DFT results

r²SCAN+rVV10 run on CsAg₂Sc₃Te₆ (space group C2/m) finished: mean Bader charge on cesium atoms = 0.81 e, mean Bader charge on silver atoms = 0.07 e, mean Bader charge on scandium atoms = 1.69 e, mean Bader charge on tellurium atoms = -1.00 e
r²SCAN run on Ca₂Au₁₅Sb₂ (space group R3̄m) finished: mean Bader charge on calcium atoms = 1.52 e, mean Bader charge on gold atoms = -0.25 e, mean Bader charge on antimony atoms = 0.32 e
r²SCAN run on Ca₃Cu₄Al₂ (space group C2/m) finished: mean Bader charge on calcium atoms = 1.35 e, mean Bader charge on copper atoms = -1.30 e, mean Bader charge on aluminum atoms = 0.58 e
r²SCAN run on LaFeRhSi₂ (space group I4̄m2) finished: mean Bader charge on lanthanum atoms = 1.54 e, mean Bader charge on iron atoms = -0.05 e, mean Bader charge on rhodium atoms = -1.19 e, mean Bader charge on silicon atoms = -0.15 e
r²SCAN run on Ba₄AlGe₃ (space group Pmm2) finished: mean Bader charge on barium atoms = 1.13 e, mean Bader charge on aluminum atoms = -0.18 e, mean Bader charge on germanium atoms = -1.44 e
r²SCAN run on Ti2PdC (space group Cmcm) finished: mean Bader charge on titanium atoms = 1.56 e, mean Bader charge on palladium atoms = -1.08 e, mean Bader charge on carbon atoms = -2.03 e
r²SCAN run on Rb₂ClF₆ (space group I4/mmm) finished: mean Bader charge on rubidium atoms = 0.92 e, mean Bader charge on chlorine atoms = 1.45 e, mean Bader charge on fluorine atoms = -0.55 e
r²SCAN run on Y3Rh4In (space group R-3m) finished: mean Bader charge on yttrium atoms = 1.62 e, mean Bader charge on rhodium atoms = -1.29 e, mean Bader charge on indium atoms = 0.30 e
r²SCAN run on Nb₂NiSe₄ (space group C2/m) finished: mean Bader charge on nickel atoms = 0.60 e, mean Bader charge on niobium atoms = 1.37 e, mean Bader charge on selenium atoms = -0.83 e
r²SCAN+U+rVV10 run on Rb2KVI6 (space group R-3) finished: mean Bader charge on rubidium atoms = 0.85 e, mean Bader charge on potassium atoms = 0.81 e, mean Bader charge on vanadium atoms = 1.48 e, mean Bader charge on iodine atoms = -0.67 e
r²SCAN+U run on NaMnP2O7 (space group P21) finished: mean Bader charge on sodium atoms = 0.91 e, mean Bader charge on manganese atoms = 1.98 e, mean Bader charge on phosphorus atoms = 3.88 e, mean Bader charge on oxygen atoms = -1.52 e
r²SCAN+U run on KScPuCl₆ (space group P3̄1c) finished: mean Bader charge on potassium atoms = 0.88 e, mean Bader charge on scandium atoms = 1.96 e, mean Bader charge on plutonium atoms = 1.70 e, mean Bader charge on chlorine atoms = -0.76 e
r²SCAN run on Y₄PS₃ (space group I4/mmm) finished: mean Bader charge on yttrium atoms = 1.77 e, mean Bader charge on phosphorus atoms = -2.10 e, mean Bader charge on sulfur atoms = -1.66 e
r²SCAN+U run on CeAmZr₂O₇ (space group Imma) finished: mean Bader charge on cerium atoms = 2.17 e, mean Bader charge on americium atoms = 2.10 e, mean Bader charge on zirconium atoms = 2.68 e, mean Bader charge on oxygen atoms = -1.38 e
r²SCAN run on YCuGa2 (space group R-3m) finished: mean Bader charge on yttrium atoms = 1.66 e, mean Bader charge on copper atoms = -0.47 e, mean Bader charge on gallium atoms = -0.60 e
r²SCAN run on Pd₃Bi₂Sb (space group Cmcm) finished: mean Bader charge on palladium atoms = -0.42 e, mean Bader charge on bismuth atoms = 0.43 e, mean Bader charge on antimony atoms = 0.39 e